- α-cristobalite SiO2(101) with 4.9 single silanols per nm², C atom (in C3H7Cl2Si; bonded to 3 H and C) of the adsorbed product of the step O-H* + Si(nPr)Cl3 → O-Si(nPr)Cl2* + HCl, coverage 0.61 per nm²: PBEsol ΔSCF on r2SCAN+rVV10 geometries (remark: not checked against measurements; the product may have lower forms) core-level C 1s binding-energy shift (relative to C bonded to 3 H and C in gaseous Si(nPr)Cl3) -0.67 eV